## clean Ir(111), ordered monolayer of the carboxylic acid C7H6O2 (R-COOH → RCOO* + ½ H2, R = phenyl), areal density 5.24 nm⁻², 2-molecule supercell
rev-vdW-DF2 results
remark: this kind of calculation missed its lab check
d_SAM (top uncoated-surface atom to top adsorbate atom, excl. H): 7.0 Å

## 4H-silicon carbide, nearest-neighbor O_i–Sc_Si pair, polytype 4H, total charge Q = -1, local symmetry Cs
RPBE at r2SCAN's lattice results
oxygen–carbon bond distance in the defect center: 1.414 Å

## H interstitial in amorphous In-Ga-Zn-O (In:Ga:Zn = 1:2:1), structure 6, 171 atoms per cell
HSE06 (relaxed in HSE06) + transition-state theory with r2SCAN prefactors results
remark: a learned potential made the glass; the activation energy is too high, to judge by measurements
log₁₀(D / cm² s⁻¹) at 200 °C for E_F = E_CBM, including trapping at q = -1: -11.4

## bare Rh(111), ordered monolayer of the amine C18H39N (R-NH2 → RNH2*, R = octadecyl), 5.36 molecules per nm², 1 per cell
rev-vdW-DF2 results
N_gauche in the tails: 0 per cell
mean count of surface attachment bonds: 1 per molecule
bond distance between the adsorbate N and the surface Rh: 2.16 Å

## c-silicon, nearest-neighbor C_Si–C_Si pair, net magnetization 1 μB (q = -1), 0 μB (q = -2)
HISS results
remark: the pair isn't bound at some charges; from an extrapolated curve; such barriers missed their lab check, and real ones can be far lower
classical barrier to hole trapping by the defect in charge state -2, from configuration-coordinate curves: 2.28 eV

## O vacancy with added F near the interface of SiO2 on the (001) surface of Si (model 3), within non-crystalline SiO2, 5.6 Å from interface no. 1
HISS results
remark: one site in one model; one charge is only metastable; the same calculation in HSE06 missed its lab check
ε(0/-1) − E_VBM, Si: 2.12 eV

## conversion of surface-bound CH3CH(CH3)OH to surface-bound CH3CH(CH2)OH and one H adatom on Ru(0001) with acac preadsorbed at an areal density of 2.5 nm⁻², 1.59 nm² cell, acac: acetylacetonate
optB88-vdW//rev-vdW-DF2 results
remark: the same calculation in rev-vdW-DF2 missed its lab check on clean surfaces' barriers; the clean surface's cell may differ in width
E_TS(covered) − E_TS(clean), both relative to the gas phase: 0.12 eV

## monolayer H-MoTe2 on a polar monolayer of α-In2Se3-type Ga2Te3, 2×2 on √3×√3 cells, rotated by 30°, the polar layer strained to fit, the polar layer's dipole away from H-MoTe2, which lies on its sixfold side
HSE06 on r2SCAN+rVV10 geometries results
remark: not checked against measurements
valence band offset (H-MoTe2's edge minus the polar layer's): 0.259 eV
valence band edge of H-MoTe2 relative to the vacuum below the polar layer: -4.380 eV
conduction band offset (H-MoTe2's edge minus the polar layer's): 1.085 eV
conduction band edge of H-MoTe2 relative to the vacuum below the polar layer: -2.847 eV

## InF3(01-12) slab, reaction In(SCH3)2* + F* + CH3SH(g) → In(SCH3)3* + HF(g) at a top In atom (originally bonded to 6 F), lateral cell area of 1.17 nm²
RPBE//r2SCAN+rVV10 results
remark: not checked against measurements; a state may be metastable
reaction energy of the ligand's uptake: 0.74 eV

## non-crystalline In–Ga–Zn oxide with [In]:[Ga]:[Zn] = 2:1:1, O atom (bonded to 1 Ga and 2 Zn; to 2 Ga and 2 Zn without the defect; 2.79 Å from the defect) at an O vacancy (charge 0; the missing O was bonded to 1 In, 2 Ga and 1 Zn; nearest metals Ga at 1.6 Å, Ga at 1.6 Å, In at 2.2 Å, Zn at 2.4 Å and In at 3.7 Å)
r²SCAN results
remark: not checked against measurements; a learned potential made the glass; with the core hole its sign may differ
initial-state chemical shift of the O 1s binding energy from its mean in the defect-free film: 0.28 eV
O 1s binding energy shift in the initial-state approximation, relative to the same atom without the defect: -0.03 eV

## amorphous In-Zn oxide (In:Zn = 1:2), O atom (of a hydroxyl; neighbours Zn at 1.95 Å (which has 4 O), Zn at 1.99 Å (4 O), Zn at 2.04 Å (4 O); H at 1.030 Å; 1.03 Å from the defect) at interstitial H (charge +1; as a hydroxyl; nearest metals Zn at 2.4 Å, Zn at 2.6 Å, Zn at 2.6 Å, Zn at 2.6 Å and Zn at 2.7 Å), 1 eV broadening, energy scale calibrated to ZnO's measured peak
r2SCAN with a full core hole results
remark: not checked against measurements; a learned potential made the glass; the structure isn't a minimum in HSE06
O K-edge XANES peak height (absolute cross section, peak 1 of 3): 0.93 Mb
σ_abs at O K-edge peak 2 of 3: 1.38 Mb
O K-edge absorption cross section at the 3rd of 3 peaks: 0.58 Mb

## reaction intermediate of CoCl2 + SiH2Cl2 → CoHCl + SiHCl3 (ligand exchange, gas phase), quartet, with both the old and the new bonds, off the path
ωB97X-D3(BJ) results
N_α − N_β on the first reactant fragment: 2.85

## amorphous In-Ga-Zn oxide (In:Ga:Zn = 3:2:1), O atom (bonded to 3 In and 1 Ga; 3.24 Å from the defect) at an O vacancy (charge +2; the missing O was bonded to 3 In; nearest metals In at 2.0 Å, In at 2.3 Å, In at 2.4 Å, Ga at 3.1 Å and Ga at 3.4 Å)
r²SCAN results
remark: not checked against measurements; a learned potential made the glass; without the cell's charged background, about 0.2 eV higher per unit of positive charge; with the core hole its sign may differ
initial-state chemical shift of the O 1s binding energy from its mean in the defect-free film: 0.24 eV
O 1s binding energy shift in the initial-state approximation, relative to the same atom without the defect: -0.13 eV

## H2O2-mediated Al–O bond scission in the Al2O3 model cluster AlF2(H2O)-OAl(OH)2(H2O) in water without cleavage of the etchant's O–O bond, 3 extra explicit H2O, [etchant] = 1 M, incoming ligand coordinates to the metal first
LC-ωPBE-D3(BJ)/SMD//B3LYP-D4 results
remark: this method missed its lab check; the metal has fewer neighbors than in many solids, so may react far more easily than its film; the metal may hold too few waters; ωB97M-V's barriers on metals are below measured ones; forms with a further bridge, which can be much lower, were left out
ΔG‡(25 °C, largest rise from reactants or any earlier minimum): 62.5 kJ/mol
base-10 logarithm of the per-bond Eyring rate in s⁻¹ at 25 °C and an etchant concentration of 1 mol L⁻¹: 1.8

## V_Ge center in the near-interface region of SiO2-on-Si0.5Ge0.5(001) with Si0.5Ge0.5 strained in plane to Si, in the Si0.5Ge0.5, 2.0 Å away from interface 2, site bonded to 1 germanium and 3 silicon atoms
r²SCAN results
remark: one site in one model; shallow levels aren't counted; the defect moves or rebonds away from this site; includes a wider rearrangement of the stack
stable charge from the valence band maximum to the conduction band minimum of Si0.5Ge0.5: 0.00 e

## a free-standing (-111) film of 6 cation layers cut from monoclinic (P21/c) ZrO2, bare, doped with 2 Sc for Zr and 1 O vacancy per 44 Å² cell, dopants in the second cation layer
r2SCAN+rVV10 results
remark: not checked against measurements; includes a move of the O vacancy to the surface
average effective coordination number of Sc: 6.55
mean scandium bond length ⟨d⟩: 2.175 Å
average Bader charge of Sc: 2.12 e
minimum Sc–Sc separation: 3.40 Å
minimum Sc–oxygen vacancy separation: 4.72 Å
average change in the vectors between bonded atoms far from any dopant: 0.06 Å

## gas-phase ligand exchange between Ga(CH3)3 and BBr3 to form Ga(CH3)2Br and BBr2CH3
transition-state theory with Eckart tunneling on r2SCAN-D4//ωB97X-D3(BJ) results
remark: not checked against measurements
log10(k_∞/cm³ molecule⁻¹ s⁻¹) at 100 °C: -17.9
log10(k_∞/cm³ molecule⁻¹ s⁻¹) at 200 °C: -17.2
log10(k_∞/cm³ molecule⁻¹ s⁻¹) at 300 °C: -16.8
log10(k_∞/cm³ molecule⁻¹ s⁻¹) at 400 °C: -16.4

## CHCHCCHCHCHC adsorbed on Ni/Si-terminated NiSi(010) (axes b < a < c)
RPBE//rev-vdW-DF2 results
remark: the same calculation in rev-vdW-DF2 missed its lab check; the surface itself rearranges
E_form using CH4 gas and H2 gas as references: 8.87 eV

## α-alumina, nearest-neighbor Y_Al–Hf_Al pair, charge +1, atom: Y with 9 O at 2.05 to 2.96 Å, part of the defect
r2SCAN ΔSCF results
remark: such values missed their lab check, which had only other elements
Y 3d BE shift referenced to the yttrium-on-aluminum defect with charge 0: 0.54 eV
Y 3d BE shift due to initial-state effects, relative to the Y-on-Al defect at q = 0: 0.60 eV
Y 3d XPS shift due to final-state effects (referenced to yttrium substituting for aluminum in the 0 charge state): -0.06 eV

## the second transition state in the aqueous cleavage of the Si-N bond of SiH(OH)2-NHSiH3 (a cluster model of silicon nitride) by HF with HCl, 3 further explicit waters, etchant at 1 mol/L, its parts already together, associative path; at this point: Si-N breaks
B3LYP-D4/C-PCM results
Si–N(leaving group) distance: 3.090 Å
absolute value of the imaginary frequency: 89 cm-1

## polar orthorhombic (Pca21) HfO2 with Ce on 12.5% of the cation sites, (001) film at -2% biaxial strain, one quasi-random Hf28Ce4O64 cell, lowest unconstrained path found for polarization reversal in 32 formula units
HSE06 on r2SCAN+rVV10 geometries results
remark: not checked against measurements
barrier height for polarization switching: 45.1 meV per formula unit

## Al(acac)I2 adsorbed on Al-terminated Ni2Al3(10-11), acac: acetylacetonate
r2SCAN+rVV10//rev-vdW-DF2 results
remark: the same calculation in rev-vdW-DF2 missed its lab check; some starts fell apart, so it may be short-lived
E_ads (negative if bound): -3.10 eV
E_f [Al(s)/CH4(g)/H2O(g)/HI(g)/H2(g) references]: -1.23 eV

## CH3CH2OH* → CH3CH2O* + H* on Mo(110) already carrying 10.7 × 10¹⁴ CO/cm², simulation cell of 1.12 nm² in the surface plane
harmonic transition-state theory on RPBE//rev-vdW-DF2 results
remark: any barrier to entering the layer is left out
log10 of the reactive sticking coefficient at 300 °C, neglecting site blocking by the layer: -18.8

## A-type lanthanum oxide, vanadium replacing La, net magnetization 2 μB (q = 0), 3 μB (q = -1)
r²SCAN results
remark: one vibration describes it poorly; the host also self-traps holes; such barriers missed their lab check, and real ones can be far lower
classical barrier to hole trapping by the defect in charge state -1, from configuration-coordinate curves: 1.19 eV